Computed values

NaLu$_{2}$Se$_{3}$ (No. 194) by r2SCAN -> average volume per atom 23.8 A^3/atom
NaZn$_{3}$GaTeSe$_{4}$ (No. 19) by r2SCAN+rVV10 -> average volume per atom 23.5 A^3/atom
Cd31NbTe24Se8 (Cmm2) by r2SCAN+rVV10 -> heat of formation -0.53 eV per atom
BiFeCl$_{4}$ (No. 126) by r2SCAN -> incompressibility 8 GPa
rhombohedral La3ErO6 (#148) by HSE06 (remark: 4f levels left out) -> calculated band gap E$_{g}$ 5.40 eV
RhPdAuIn2 (Pmc21), (115) surface by r2SCAN+rVV10 -> E$_{surf}$ 1.30 J m-2
Na$_{3}$Sr$_{2}$SbO$_{6}$ (No. 70) by r2SCAN -> average volume per atom 13.8 A^3/atom
CaYCuHgO$_{4}$ (No. 10) by HSE06 -> average volume per atom 16.2 A^3/atom